Computed values

## AlN with an amorphous structure, one Ne atom
transition-state theory on PBE0-D3(BJ) on r²SCAN+rVV10 geometries results
remark: not checked against measurements; a learned potential made the glass; uncertain by an order of magnitude or more; a real film may be far more permeable
base-10 logarithm of the dilute-gas permeability P in mol/(m s Pa) at 25 °C, median across 5 cells: -84.4
base-10 logarithm of the dilute-gas permeability P in mol/(m s Pa) at 200 °C, median across 5 cells: -58.5
base-10 logarithm of the dilute-gas permeability P in mol/(m s Pa) at 400 °C, median across 5 cells: -45.3

## Si36O75H6 model of amorphous SiO2 with a 1:6 OH-to-Si ratio, one CO2 molecule, at the migration bottleneck of one glass model, centred 2.14 Å from the nearest atom before gas insertion, tightest contact 1.83 Å from guest O to host H
transition-state theory on r²SCAN+rVV10 results
remark: not checked against measurements; the glass is a bond-switching model; a lower path may be missing; uncertain by an order of magnitude or more; a real film may be far more permeable
log10 permeability coefficient (mol m⁻¹ s⁻¹ Pa⁻¹) for that cell at 200 °C, dilute gas: -18.3
log10 permeability coefficient (mol m⁻¹ s⁻¹ Pa⁻¹) for that cell at 400 °C, dilute gas: -17.4

## amorphous SiOCN with 11% H (modelled as Si40O40N18C10H14), one triplet O2 molecule, at one cell's bottleneck, in a ring of 8 Si, 1 C, 2 N and 5 O atoms, centred 2.12 Å from the nearest atom of the undisturbed glass, closest contact O to H 2.27 Å
transition-state theory on r²SCAN+rVV10 results
remark: not checked against measurements; the glass is a bond-switching model; the search can miss sites where the gas takes an electron or reacts; uncertain by an order of magnitude or more; a real film may be far more permeable
log10 permeability coefficient (mol m⁻¹ s⁻¹ Pa⁻¹) for that cell at 25 °C, dilute gas: -17.6
log10 permeability coefficient (mol m⁻¹ s⁻¹ Pa⁻¹) for that cell at 200 °C, dilute gas: -16.6
log10 permeability coefficient (mol m⁻¹ s⁻¹ Pa⁻¹) for that cell at 400 °C, dilute gas: -16.1

## amorphous SiO2 (low density), one H2O molecule
transition-state theory on rev-vdW-DF2 on r²SCAN+rVV10 geometries results
remark: not checked against measurements; the glass is a bond-switching model; may hold only below about 10^5 Pa; uncertain by an order of magnitude or more; a real film may be far more permeable; in some cells what the saddle joins is unconfirmed, or a lower path may be missing, or the top is approximate, as no saddle converged, or one of the path's saddles is unconfirmed, so the barrier may be too low
base-10 logarithm of the dilute-gas permeability P in mol/(m s Pa) at 25 °C, median across 5 cells: -11.6

## SiCO glass without hydrogen (carbon content 9 at.%, represented by Si42C10O64), one N2 molecule
transition-state theory on rev-vdW-DF2 on r²SCAN+rVV10 geometries results
remark: not checked against measurements; the glass is a bond-switching model; for the intact gas, which may also react with the glass; uncertain by an order of magnitude or more; a real film may be far more permeable; in some cells the top is approximate, as no saddle converged
base-10 logarithm of the dilute-gas permeability P in mol/(m s Pa) at 25 °C, median across 5 cells: -29.0
base-10 logarithm of the dilute-gas permeability P in mol/(m s Pa) at 200 °C, median across 5 cells: -23.8
base-10 logarithm of the dilute-gas permeability P in mol/(m s Pa) at 400 °C, median across 5 cells: -21.1
base-10 logarithm of the dilute-gas permeability P in mol/(m s Pa) at 900 °C, median across 5 cells: -18.3

## organosilicate glass (SiCOH) with 25% of its bridges as Si-CH2-Si (Si32C16O48H32 model), one HCl molecule, bottleneck of one cell, ring = 9 Si + 3 C + 6 O, d(bottleneck center–nearest atom) = 2.11 Å in the unperturbed host, guest–host d_min = 1.87 Å for H···O
transition-state theory on r²SCAN+rVV10 results
remark: not checked against measurements; the glass is a bond-switching model; the top is approximate, as no saddle converged; uncertain by an order of magnitude or more; a real film may be far more permeable
log10 permeability coefficient (mol m⁻¹ s⁻¹ Pa⁻¹) for that cell at 200 °C, dilute gas: -22.2
log10 permeability coefficient (mol m⁻¹ s⁻¹ Pa⁻¹) for that cell at 400 °C, dilute gas: -20.0

## hydrogenated amorphous silicon carbon nitride (SiCN:H) with 39 at.% H (model composition Si36N22C28H54), one HF molecule, one amorphous cell, at the diffusion path's bottleneck, nearest atom 1.91 Å from its center in the gas-free matrix, minimum penetrant–matrix distance H–H 1.88 Å
transition-state theory on r²SCAN+rVV10 results
remark: not checked against measurements; the glass is a bond-switching model; for the intact gas, which may also react with the glass; uncertain by an order of magnitude or more; a real film may be far more permeable
log10 permeability coefficient (mol m⁻¹ s⁻¹ Pa⁻¹) for that cell at 200 °C, dilute gas: -12.1
log10 permeability coefficient (mol m⁻¹ s⁻¹ Pa⁻¹) for that cell at 400 °C, dilute gas: -12.5

## porous organosilicate glass (SiCOH) with two methyl groups to three Si (modelled as Si27C18O45H54), one HF molecule, at one cell's bottleneck, centred 2.25 Å from the nearest atom of the undisturbed glass, closest contact F to H 2.40 Å
transition-state theory on r²SCAN+rVV10 results
remark: not checked against measurements; the glass is a bond-switching model; may hold only below about 10^4 Pa; the top is approximate, as no saddle converged; uncertain by an order of magnitude or more; a real film may be far more permeable
log10 permeability coefficient (mol m⁻¹ s⁻¹ Pa⁻¹) for that cell at 25 °C, dilute gas: -9.1